DFT results

formula & symmetry & case & functional & remark & result & experiment \\
\hline
ZnBeO₂ & P3m1, no. 156 & (112̄0) surface plane, 7.4-Å-thick slab & optB86b-vdW & - & ionization potential (IP) 6.2 eV & - \\
ordered Ge₀.₉Sn₀.₁ & R3m, no. 160 & neutral vacancy on the germanium sublattice (V_Ge) (site 4 of 9), calculated in a cell of 30 atoms & DFT-PBE & - & near-Fermi-level density of states (DOS, window half-width ≈ 0.4 eV) 0.235 states/eV per atom & - \\
RuZrSrBaO₆ & Cm, no. 8 & - & MACE-MPA-0 (machine-learned potential) & - & transverse wave speed c_T in a polycrystalline solid 3.122 km s⁻¹; Debye temperature from elastic constants 430.4 K & - \\
9R-ZnS & R3m & (11-20) surface, 5.8 Å film & hybrid DFT (HSE06) & - & conduction band minimum below the vacuum level 3.1 eV & ZnS (phase not stated): electron affinity = 3.9 eV (300 K) \\
Al₂CuIr & P6₃mc, no. 186 & - & DFT-PBEsol & - & near-Fermi-level density of states (DOS, window half-width ≈ 0.4 eV) 0.411 states/eV per atom & - \\
KCsH₂F₄ & I422, no. 97 & (100) surface plane, 14.8-Å-thick slab & PBE+D3(BJ) & doubtful: it includes the strain energy of another functional's geometry & surface formation energy 0.2 J/m² & - \\
BiSb₃SeTe₅ & Cm, no. 8 & neutral vacancy on the tellurium sublattice (V_Te) (site 4 of 5), calculated in a cell of 30 atoms & HSE06@PBE & - & calculated max. energy gap near E_F 0.309 eV; calculated E_LUMO − E_HOMO 0.309 eV & - \\
Nb₂Hf₃C₅ & C2/m, no. 12 & boron atom occupying a carbon lattice site (B_C) (site 3 of 3), sublattice concentration 1/15 & DFT (r2SCAN) & - & substitutional energy 0.5 eV & - \\
Ga₂In₂PAs₂Sb & Pm, no. 6 & - & DFT-PBE & - & ΔH_mix relative to Ga₄PAs₂Sb (Pm) and In₄PAs₂Sb (Pm) 17.88 meV/atom & - \\
ordered InTe₀.₅Se₀.₅ & R3m, no. 160 & atomically thin sheet, 2 layers thick & r²SCAN+D3(BJ) & doubtful & conduction band minimum below the vacuum level 4.1 eV & - \\
InYSi₂O₇ & C2, no. 5 & - & MACE-MPA-0 (machine-learned potential) & - & K_0 136 GPa & - \\
ordered Mg₀.₇₅Zn₀.₂₅O & Cmmm, no. 65 & neutral vacancy on the magnesium sublattice (V_Mg) (site 1 of 2), calculated in a cell of 32 atoms & DFT-PBE & - & net μ_spin per cell 2 Bohr magnetons; maximum local spin moment 0.165 Bohr magnetons & - \\
ordered SnS₁.₅Se₀.₅ & P3m1, no. 156 & arsenic atom occupying a sulfur lattice site (As_S) (site 3 of 3), sublattice concentration 1/12 & DFT (LDA) & doubtful: it includes the strain energy of another functional's geometry & substitutional energy 1.8 eV & - \\
W3Ge2Si4 & Fmm2 & (100) surface, 9.2 Å film & DFT-PBE & - & surface formation energy 2.0 J/m² & - \\
KFeCl3 & Pnma & (001) surface, 7.1 Å film & DFT-PBEsol & - & ionization potential (IP) 3.9 eV & - \\
CoP & Pnma & Ni substituting for Co, 1 in 16 & LAK & doubtful: it includes the strain energy of another functional's geometry & substitutional energy 0.1 eV & - \\